Within HSE06 on r2SCAN geometries, an In atom (bonded to 5 O; 3.14 Å from the defect) at interstitial H (charge -1; as H on metal; nearest metals In at 1.7 Å, In at 2.4 Å, In at 3.1 Å, Zn at 3.3 Å and Zn at 3.6 Å) in a-InGaZnO (In:Ga:Zn = 4:2:3) (remark: such values missed their lab check, which had only other elements; a learned potential made the glass; usually not the lowest form at this charge; the sign means little, as η is near 1) is found to have a ¹¹⁵In NMR quadrupolar coupling parameter C_Q of -336 MHz. low-density amorphous InGaZnO4 (5.24 g/cm³) with one O atom replaced by N (O site, d(O–Ga) = 1.84, 1.84 Å and d(O–Zn) = 2.04 Å in the pristine structure, EF = E_CBM, chemical potentials from ½N2 and ½O2) was studied in DD-PBE0 (remark: a learned potential made the glass; not checked against measurements, and a related check on crystals missed; one site in one model), where its defect formation energy, q = +1 equals 6.15 eV and its defect formation energy, q = -1 equals 3.46 eV.